First-principles data

Sc2BiTl3S6 [C2/m]; r²SCAN shifted to the HSE06 gap; real part of the refractive index for E ∥ b at 589 nm 3.44; refractive index for 589 nm light polarised at an angle of 41° to the a-axis 3.45; refractive index n for 589 nm light polarised at 24° to the c axis 3.50
Ta3PuO10 [Fddd]; r²SCAN shifted to the HSE06 gap; RI at 589 nm (along a) 1.99; real part of the refractive index for E ∥ b at 589 nm 2.00; refractive index for 589 nm light polarised parallel to the c-axis 2.13
Ag8GeS6 [Pna21]; r²SCAN shifted to the HSE06 gap; RI at 589 nm (along a) 3.02; real part of the refractive index for E ∥ b at 589 nm 3.05; refractive index for 589 nm light polarised parallel to the c-axis 3.00
Rh3V2MgSb3 [Cc]; r²SCAN shifted to the HSE06 gap; refractive index n for 589 nm light polarised at 32° to the c axis 5.43; real part of the refractive index for E ∥ b at 589 nm 5.52; refractive index for 589 nm light polarised at an angle of 52° to the a-axis 5.74
NaLiPr2Te4 [P2/m]; r²SCAN+rVV10 shifted to the HSE06 gap; n(589 nm) for E ⊥ bc 3.02; real part of the refractive index for E ∥ b at 589 nm 3.30; refractive index for 589 nm light polarised parallel to the c-axis 3.30
ZnAgRbSe2 [Cmme]; r²SCAN+rVV10 shifted to the HSE06 gap; RI at 589 nm (along a) 2.50; real part of the refractive index for E ∥ b at 589 nm 2.38; refractive index for 589 nm light polarised parallel to the c-axis 2.49
ScP2O7 [P21]; r²SCAN shifted to the HSE06 gap; refractive index for 589 nm light polarised at an angle of 8° to the a-axis 1.51; real part of the refractive index for E ∥ b at 589 nm 1.28; n(589 nm) nearly ⊥ ab 1.39
BiCa4PO [I4mm]; r²SCAN shifted to the HSE06 gap; refractive index perpendicular to the c axis at 589 nm 3.24; refractive index for 589 nm light polarised parallel to the c-axis 3.00
ZnMg14CuO16 [Pmmm]; r²SCAN shifted to the HSE06 gap; RI at 589 nm (along a) 1.94; real part of the refractive index for E ∥ b at 589 nm 1.77; refractive index for 589 nm light polarised parallel to the c-axis 1.70
Na2AlO4H4Cl [P4/nmm]; r²SCAN shifted to the HSE06 gap; refractive index perpendicular to the c axis at 589 nm 1.51; refractive index for 589 nm light polarised parallel to the c-axis 1.53
PdMgBi2O6 [P21/c]; r²SCAN shifted to the HSE06 gap; n(589 nm) nearly ⊥ ab 2.83; real part of the refractive index for E ∥ b at 589 nm 2.85; refractive index for 589 nm light polarised at an angle of 4° to the a-axis 3.16
HoLi2IO6 [R-3]; r²SCAN shifted to the HSE06 gap; refractive index perpendicular to the c axis at 589 nm 1.83; refractive index for 589 nm light polarised parallel to the c-axis 1.85
MgSrBaAsP [Cmc21]; r²SCAN+rVV10 shifted to the HSE06 gap; RI at 589 nm (along a) 3.23; real part of the refractive index for E ∥ b at 589 nm 3.22; refractive index for 589 nm light polarised parallel to the c-axis 3.22
BaSc2S4 [Pnma]; r²SCAN shifted to the HSE06 gap; RI at 589 nm (along a) 2.62; real part of the refractive index for E ∥ b at 589 nm 2.73; refractive index for 589 nm light polarised parallel to the c-axis 2.69
TiMnBi2O6 [Pm]; r²SCAN+U shifted to the HSE06 gap; refractive index for 589 nm light polarised at an angle of 21° to the a-axis 2.27; real part of the refractive index for E ∥ b at 589 nm 2.35; refractive index n for 589 nm light polarised at 24° to the c axis 2.37
Sr3Y2UN6 [C2/m]; r²SCAN shifted to the HSE06 gap; index of refraction at 589 nm for light polarized perpendicular to the ab-plane 2.74; RI at 589 nm (along a) 2.88; real part of the refractive index for E ∥ b at 589 nm 2.89
RbPbIO6 [P6322]; r²SCAN shifted to the HSE06 gap; refractive index perpendicular to the c axis at 589 nm 1.90; refractive index for 589 nm light polarised parallel to the c-axis 1.78
Fr2In2As2O [C2/m]; r²SCAN+rVV10 shifted to the HSE06 gap; n(589 nm) for E ⊥ bc 2.71; refractive index for 589 nm light polarised parallel to the c-axis 2.91; real part of the refractive index for E ∥ b at 589 nm 3.37
Sn2Co2VNb [Pm]; r²SCAN shifted to the HSE06 gap; real part of the refractive index for E ∥ b at 589 nm 7.40; refractive index for 589 nm light polarised at an angle of 10° to the a-axis 7.65; refractive index n for 589 nm light polarised at 30° to the c axis 7.97
La2GeMoO8 [I-4]; r²SCAN shifted to the HSE06 gap; refractive index perpendicular to the c axis at 589 nm 2.13; refractive index for 589 nm light polarised parallel to the c-axis 2.06
SnCaTe2 [P4/mmm]; r²SCAN+rVV10 shifted to the HSE06 gap; refractive index perpendicular to the c axis at 589 nm 3.57; refractive index for 589 nm light polarised parallel to the c-axis 2.82
ScNbO4 [I41/a]; r²SCAN shifted to the HSE06 gap; refractive index perpendicular to the c axis at 589 nm 2.31; refractive index for 589 nm light polarised parallel to the c-axis 2.17
CoSO4F [P-1]; r²SCAN+U shifted to the HSE06 gap; index of refraction at 57° to the b-axis for a wavelength of 589 nm 1.94; refractive index for 589 nm light polarised at an angle of 55° to the a-axis 2.04; index of refraction at 41° to the b-axis for a wavelength of 589 nm 2.17
TiMgYS4 [Imma]; r²SCAN shifted to the HSE06 gap; RI at 589 nm (along a) 3.32; real part of the refractive index for E ∥ b at 589 nm 2.65; refractive index for 589 nm light polarised parallel to the c-axis 2.84